When Co(cyclo[C(CHCH3)CHCHCHCH])(EtCp) adsorbed on Al/Co-terminated CoAl(110) is calculated with rev-vdW-DF2, the minimum adsorbate–surface Co–Al distance is 2.40 Å, the shortest bond from adsorbate Co to surface Co is 2.72 Å, the minimum adsorbate–surface C–Co distance is 1.97 Å, the minimum adsorbate–surface C–Al distance is 2.19 Å, the minimum adsorbate–surface H–Co distance is 1.60 Å and the max. C-C bond length (adsorbate) is 1.54 Å.